| Formula | Symmetry | System | Functional | Result |
|---|---|---|---|---|
| Tb4Zr2N5 | C2/m | - | DFT-r2SCAN | K_0 169 GPa |
| TaSbO4F2 | Pnma | - | r²SCAN+rVV10 | density 5.79 g/cm^3; E_compound − E_competing phases 28 meV atom⁻¹; cohesive energy E_c 5.56 eV per atom |
| RbAuTi2Nb2O10 | P21/m | - | DFT-r2SCAN | K_0 80 GPa |
| CdZn2Sn3O9 | P3c1 | - | DFT-r2SCAN | formation enthalpy -1.69 eV per atom |
| LiY7SnSi7 | Pmmn | - | DFT-r2SCAN | formation enthalpy -0.81 eV per atom |
| Cu2Zn5BeAl2Se4S6 | C222 | wavelength: 561 | DFT-HSE06 | HSE06 refractive index at 561 nm 2.43; Δn at 561 nm (HSE06 bands) 0.016 |
| Sr2La5Th5O18I3 | Cmcm | - | DFT-r2SCAN | K_0 52 GPa |
| KNaCuNbOTe3 | P21/c | - | DFT-r2SCAN | density 3.98 g/cm^3; E_compound − E_competing phases 79 meV atom⁻¹; cohesive energy E_c 3.82 eV per atom |